DFT results

Formula  System  Method  Remark  Result
bare W(110) slab  surface W atom (bonded to 10 W, and to As of the adsorbate; 0.1 Å above the adsorbate-free surface's top heavy atom) beside intact adsorbed AsH3, at a coverage of 0.88/nm²  PBEsol ΔSCF on r²SCAN+rVV10 geometries  its lab check passed, but had no case like this; at best metastable, as a reacted form is lower  W 4f7/2 binding energy (referenced to the Fermi level, calibrated to one measured line) 31.08 eV; W 4f7/2 BE shift from the substrate signal -0.31 eV
amorphous SiO2 capacitor with W(110) electrodes and 1.8 excess O atoms per nm²  W atom (bonded to 2 O at 2.10 to 2.18 Å and 8 W at 2.66 to 3.21 Å; bonded to the added O; in the electrode's outer plane) at interstitial O (1.2 Å outside the electrode's outer plane) in a stack  PBEsol ΔSCF on r²SCAN geometries  atoms' shifts narrowly missed their lab check; one small model of the interface; the stack has a lower, rebuilt form  W 4f7/2 BE (vs. EF, calibrated to one measured line) 31.47 eV; W 4f core-electron binding energy (CEBE) minus its mean inside the electrode without the defect 0.31 eV; ΔE_init(W 4f) relative to the mean binding energy inside the electrode of the defect-free cell 0.49 eV; W 4f CLS, final-state part (ref. electrode interior mean, no defect) -0.18 eV
clean m-HfO2(-111)  W atom (bonded to 6 C) of intact adsorbed W(CO)6, at a coverage of 0.76/nm²  PBEsol ΔSCF on r²SCAN+rVV10 geometries  its lab check passed, but had no case like this; its calibration, in a metal, may not carry over; less sure for a transition metal in a compound  W 4f7/2 core-level binding energy (CLBE, from the surface's pre-adsorption vacuum level, aligned to one measured peak) 36.50 eV
bare NiSi (010) substrate (Pnma axes, b < a, c)  W atom (bonded to 5 Cl, and to 2 Si and 2 Ni of the surface) of intact adsorbed WCl5, at a coverage of 0.89/nm²  r²SCAN ΔSCF on r²SCAN+rVV10 geometries  its lab check passed, but had no case like this; the thin slab distorts; the surface is metastable, as it has a lower form; its calibration, in a metal, may not carry over; at best metastable, as a reacted form is lower; about the mean of a spin-split line; less sure for a transition metal in a compound  W 4f7/2 binding energy (referenced to the Fermi level, calibrated to one measured line) 32.09 eV
hydroxylated MgO(111), with 13.1 bridging OH per nm²  W atom (in F5W; bonded to 5 F, and to O of the surface) of reacted WF6 (split into F5OW (with O from the slab, with no bond to the surface) and F (on Mg)), coverage 1.09 per nm²  r²SCAN ΔSCF on r²SCAN+rVV10 geometries  its lab check passed, but had no case like this; its calibration, in a metal, may not carry over; other products may be lower; less sure, as electrons probably drifted into a level that the hole pulls down; less sure for a transition metal in a compound  W 4f7/2 core-level binding energy (CLBE, from the surface's pre-adsorption vacuum level, aligned to one measured peak) 39.90 eV
bare Ge(100) slab with p(2×2) dimer buckling  W atom (bonded to 6 F, and to Ge of the surface) of intact adsorbed WF6, at a coverage of 0.78/nm²  HSE06 ΔSCF on r²SCAN+rVV10 geometries  its lab check passed, but had no case like this; partly dissociated, with a bond stretched by over 18%; its calibration, in a metal, may not carry over; less sure, as electrons probably drifted into a level that the hole pulls down; less sure for a transition metal in a compound  W 4f7/2 core-level binding energy (CLBE, from the surface's pre-adsorption vacuum level, aligned to one measured peak) 40.71 eV
bare Pt(111) slab  W atom (in C4O4W; bonded to 4 C, and to 4 Pt of the surface) of the adsorbed product of the step W(CO)5* → W(CO)4* + CO* (earlier: W(CO)6 dissociates at its bond to CO), at a coverage of 0.94/nm²  r²SCAN ΔSCF on r²SCAN+rVV10 geometries  its lab check passed, but had no case like this; the program warned about the relaxation's electronic state; its calibration, in a metal, may not carry over; the product may have lower forms; less sure for a transition metal in a compound  W 4f7/2 binding energy (referenced to the Fermi level, calibrated to one measured line) 31.03 eV
amorphous HfO2 capacitor with W(110) electrodes and 6.2 excess O atoms per nm²  W atom (bonded to 2 O at 2.20 to 2.35 Å, 9 W at 2.66 to 3.27 Å and 1 Al at 2.70 Å; bonded to the added Al; in the electrode's outer plane) at Al on W's site (in the electrode's outer plane) in a stack  PBEsol ΔSCF on r²SCAN geometries  atoms' shifts narrowly missed their lab check; one small model of the interface; the stack has a lower, rebuilt form  W 4f7/2 BE (vs. EF, calibrated to one measured line) 31.08 eV; W 4f core-electron binding energy (CEBE) minus its mean inside the electrode without the defect -0.05 eV; ΔE_init(W 4f) relative to the mean binding energy inside the electrode of the defect-free cell 0.02 eV; W 4f CLS, final-state part (ref. electrode interior mean, no defect) -0.07 eV
O(2×2)/Ru(0001) surface with hcp-site O at 1/4 ML coverage  W atom (bonded to O and 4 Cl, and to O of the surface) of intact adsorbed WOCl4, at a coverage of 0.99/nm²  PBEsol ΔSCF on r²SCAN+rVV10 geometries  its lab check passed, but had no case like this; its calibration, in a metal, may not carry over; at best metastable, as a reacted form is lower; less sure for a transition metal in a compound  W 4f7/2 binding energy (referenced to the Fermi level, calibrated to one measured line) 33.12 eV